Calculated properties

crystal; space group; case; functional; remark; result
B2 iron monoaluminide; -; -1% uniaxial strain along [001]; EAM (force field); -; "E_strain 0.247 meV per atom; σ (uniaxial, tension positive) -0.620 GPa"
Hf3 S6 Se2 Sn1; -; free-standing 2D crystal, +3% biaxial strain in its plane; DFT-PBEsol; -; "E_strain 17.86 meV per atom; mean in-plane 2D stress (positive = tensile) 2.324 N/m"
CoNiSi2; Pmc21; -1.6% biaxial strain in the (001) plane; PET-OMat-S (machine-learned potential); -; "E_strain 5.168 meV per atom; mean in-plane stress (negative in compression) -4.442 GPa"
cubic cadmium telluride; -; +0.5% biaxial strain in the (110) plane; PET-OMAD-S (machine-learned potential); -; "E_strain 0.360 meV per atom; mean in-plane stress (negative in compression) 0.333 GPa"
Fe3Co2Ni; Cmmm; +3% biaxial strain in the (001) plane, other dimensions held; DFT-PBE; doubtful; E_strain 21.05 meV per atom
GdAlO₃ (gadolinium aluminate); R3̄c; +3% uniaxial strain along [1-100], other dimensions held; MACE-MPA-0+D3(BJ) (machine-learned potential); -; "E_strain 10.03 meV per atom; σ (uniaxial, tension positive) 10.03 GPa"
L10 FePt; P4/mmm; -0.8% biaxial strain in the (001) plane; SevenNet-0 (machine-learned potential); -; "E_strain 1.442 meV per atom; mean in-plane stress (negative in compression) -2.107 GPa"
AgCoO₂ (silver cobalt oxide); R3̄m; -0.75% uniaxial strain along [0001]; DFT-PBEsol; -; "E_strain 0.588 meV per atom; σ (uniaxial, tension positive) -2.366 GPa"
Co3 Fe2 Ni3; Pmmm; +3% biaxial strain in the (001) plane; MEAM (force field); -; "E_strain 16.11 meV per atom; mean in-plane stress (negative in compression) 7.171 GPa"
Pb4 S1 Se1 Te2; Pmm2; +1.6% biaxial strain in the (001) plane; GFN1-xTB (tight binding); -; "E_strain 6.370 meV per atom; mean in-plane stress (negative in compression) 2.266 GPa"
Ag2 O2 Zn1; P2₁/c; +1% biaxial strain in the (100) plane; DFT-PBE; -; "E_strain 0.909 meV per atom; mean in-plane stress (negative in compression) 1.040 GPa"
C1 Si7 Sn2; P1; +2.4% biaxial strain in the (001) plane, other dimensions held; DFT-PBEsol; doubtful: it relaxed to a cell whose proportions differ from the given one's by over 8%; "E_strain 13.03 meV per atom; mean in-plane stress (negative in compression) 4.221 GPa"
WC-type vanadium nitride; -; +1% uniaxial strain along [1-100]; SevenNet-l3i5 (machine-learned potential); -; "E_strain 1.178 meV per atom; σ (uniaxial, tension positive) 4.363 GPa"
S1 Sb4 Se2 Te3; Cm; +3% biaxial strain in the (010) plane; DFT-PBEsol; -; "E_strain 7.500 meV per atom; mean in-plane stress (negative in compression) 1.332 GPa"
Ga1 In1 O3; R3̄; +1% uniaxial strain along [1-100]; DFT-PBEsol; -; "E_strain 0.685 meV per atom; σ (uniaxial, tension positive) 2.095 GPa"
hexagonal lanthanum oxide; -; +1.5% biaxial strain in the (0001) plane; revPBE; -; "E_strain 4.861 meV per atom; mean in-plane stress (negative in compression) 2.978 GPa"
413 MAX phase Ti₄AlN₃; -; +3% biaxial strain in the (0001) plane; GFN1-xTB (tight binding); -; "E_strain 19.63 meV per atom; mean in-plane stress (negative in compression) 9.538 GPa"
S3 Se4 Te1 W4; Cm; +0.8% uniaxial strain along [010]; PET-OMAD-S+D3(BJ) (machine-learned potential); -; "E_strain 0.689 meV per atom; σ (uniaxial, tension positive) 1.529 GPa"
Al5 Cu1 Mo1 W1; P4/mmm; +2.25% shear strain between [110] and [001]; EAM (force field); -; "E_strain 1.143 meV per atom; σ_shear 1.006 GPa"
Co4 Ru1 Si10; R3̄m; -1.5% uniaxial strain along [0001]; PET-OMat-S (machine-learned potential); -; "E_strain 1.719 meV per atom; σ (uniaxial, tension positive) -2.781 GPa"
Ge1 N8 Si2 Sn3; Pm; +1.6% biaxial strain in the (010) plane, other dimensions held; SevenNet-0 (machine-learned potential); -; "E_strain 7.325 meV per atom; mean in-plane stress (negative in compression) 5.051 GPa"
I4 S1 Sb4 Se3; Pm; -2% uniaxial strain along [100]; DFT (LDA); doubtful: it includes the strain energy of another functional's geometry; E_strain -0.098 meV per atom
β-dimolybdenum nitride; -; +1% uniaxial strain along [001]; CHGNet 0.3.0 (machine-learned potential); -; "E_strain 0.313 meV per atom; σ (uniaxial, tension positive) 0.638 GPa"
zinc-blende aluminum nitride; -; +0.75% biaxial strain in the (111) plane; DFT-PBE; -; "E_strain 1.774 meV per atom; mean in-plane stress (negative in compression) 3.505 GPa"
Co1 Li2 Mn3 O8; R3̄m; +3% uniaxial strain along [11-20]; MACE-MPA-0 (machine-learned potential); -; "E_strain 2.320 meV per atom; σ (uniaxial, tension positive) 2.886 GPa"
beta-magnesium chloride; -; +1.5% biaxial strain in the (0001) plane; PET-OMat-S+D3(BJ) (machine-learned potential); -; "E_strain 2.555 meV per atom; mean in-plane stress (negative in compression) 1.239 GPa"
WTiO4; Cmmm; +3% uniaxial strain along [010], other dimensions held; PET-MAD-S 1.6 (machine-learned potential); -; "E_strain 13.46 meV per atom; σ (uniaxial, tension positive) 12.66 GPa"
Ge1 Si2; C2/m; +3.6% uniaxial strain along [100]; MACE-MPA-0 (machine-learned potential); -; "E_strain 11.00 meV per atom; σ (uniaxial, tension positive) 4.518 GPa"
β-Ge3N4; P63/m; -2.25% uniaxial strain along [1-100]; PET-OMat-S+D3(BJ) (machine-learned potential); -; "E_strain 4.065 meV per atom; σ (uniaxial, tension positive) -4.535 GPa"
TlMnF3; Pm-3m; +0.75% uniaxial strain along [001]; PET-OMat-S (machine-learned potential); -; "E_strain 0.214 meV per atom; σ (uniaxial, tension positive) 0.562 GPa"
Co1 Fe2 Rh1; Cmmm; +1.5% biaxial strain in the (100) plane, other dimensions held; MACE-MPA-0 (machine-learned potential); -; "E_strain 7.661 meV per atom; mean in-plane stress (negative in compression) 6.265 GPa"
TaNbP2; Imm2; +2% biaxial strain in the (001) plane; DFT-PBE; -; "E_strain 14.24 meV per atom; mean in-plane stress (negative in compression) 7.045 GPa"